DFT results

compound & symmetry & case & functional & remark & result & experiment \\
\hline
LaCrAs2 & R-3m & - & DFT (PBEsol) & - & elastic constant C12 48.02 GPa; elastic constant C13 66.49 GPa; elastic constant C33 114.0 GPa; elastic constant C44 63.62 GPa; largest spin moment on one atom 2.832 μB; Poisson's ratio (Hill average) 0.275 & - \\
Zr3Au2Al & Fd-3m & Cu substituting for Au, 1 in 8 & r²SCAN+D3(BJ) & - & calculated gap between filled and empty levels 0.000 eV & - \\
AuCuIn4 & P4/mmm, no. 123 & (101) surface plane, 11.1 Å thick film & DFT (PBEsol) & - & density of states within about 0.2 eV of the Fermi level 0.452 states/eV per atom & - \\
CaY2Al9 & R-3m, no. 166 & point defect Hf_Ca, substituted fraction x = 1/4 & BEEF-vdW & - & substitution energy 1.0 eV & - \\
Zr3VIn2C2 & P3m1, no. 156 & (11-20) surface plane, 6.5 Å thick film & DFT (PBEsol) & - & work function 3.4 eV & - \\
ordered Cs0.5Rb0.5VN2 & F-43m, no. 216 & - & DFT (PBEsol) & - & mean electron effective mass 0.21 m_e & - \\
Ta5W4Pt & P4/mmm & (101) surface, 12.7 Å film & EAM (force field) & - & surface energy 2.6 J/m2 & - \\
ordered CsNa0.5Li0.5Te0.5Se0.5 & I212121, no. 24 & - & BEEF-vdW & - & formation energy -1.1 eV/atom & - \\
Sc3PdNi2 & P4/mmm & Co substituting for Ni, 1 in 8 & AM05 & - & density of states within about 0.4 eV of the Fermi level 0.691 states/eV per atom & - \\
lithium niobite (LiNbO2) & - & point defect Re_Nb, substituted fraction x = 1/8 & DFT (PBEsol) & doubtful: the moment doesn't fit the electron count, so bands are partly filled on this k-mesh & net spin moment of the cell 1.679 μB; largest spin moment on one atom 0.459 μB & - \\
V7Ru & I4/mmm, no. 139 & (100) surface plane, 8.4 Å thick film & vdW-DF2 & doubtful: it includes the strain energy of another functional's geometry & surface energy 2.2 J/m2 & - \\
beta-bismuth(III) fluoride & - & (100) surface plane, 16.3 Å thick film & vdW-DF3-opt1 & doubtful: it includes the strain energy of another functional's geometry & surface energy 0.8 J/m2 & - \\
Pb5SSe2Te2 & C2/m & neutral Se vacancy, 30-atom cell & DFT (r2SCAN) & - & mean outward shift of the defect site's first shell of neighbours -0.139 Å; largest shift of a host atom 0.453 Å & - \\
Ge3Si7 & I-4m2 & neutral Si vacancy (site 4 of 4), 50-atom cell, Si-rich & DFT (LDA) & doubtful: it includes the strain energy of another functional's geometry & formation energy 3.1 eV & - \\
hexagonal tungsten monocarbide & - & - & hybrid DFT (HSE06) & - & calculated band gap 0.0 eV & band gap = 0 eV (a metal, no gap) \\
Y6Rh5Cu & Cmmm, no. 65 & - & PET-OMAD-S (machine-learned potential) & - & lowest optical phonon at the zone centre (negative if imaginary) 65.55 cm⁻¹ & - \\
ordered In0.75Ga0.25Se & R3m, no. 160 & point defect Br_Se (site 3 of 4), substituted fraction x = 1/16 & HSE06+D3(BJ) & doubtful & calculated widest gap near the Fermi level 0.847 eV & - \\
IrCu3 & R-3m, no. 166 & - & DFT (LDA) & - & density of states within about 0.2 eV of the Fermi level 0.562 states/eV per atom & - \\
Eu2RuH6 & Fm-3m, no. 225 & (110) surface plane, 5.2 Å thick film & DFT (r2SCAN) & doubtful: it includes the strain energy of another functional's geometry & surface energy 0.8 J/m2 & - \\
GaAl2N3 & - & (010)-oriented film, ~14 Å thick ({110} of the parent cubic lattice) & DFT (PBEsol) & - & electron affinity 3.4 eV & - \\
Fe5Sn & P-3m1 & (10-10) surface, 10.6 Å film & HISS & - & work function 3.5 eV & - \\
RuPt6Pd & P4/mmm & - & HISS & - & density of states within about 0.4 eV of the Fermi level 0.832 states/eV per atom & - \\
CaYNi2As2 & P63/mmc & Zn substituting for Ni, 1 in 12 & AM05 & - & density of states within about 0.4 eV of the Fermi level 0.517 states/eV per atom & - \\
RhNiCuGa & - & (110) film, about 8 Å thick, with Mn for the outermost Cu & DFT (r2SCAN) & doubtful & density of states within about 0.2 eV of the Fermi level 0.512 states/eV per atom; spin polarisation near the Fermi level -25.99 % & - \\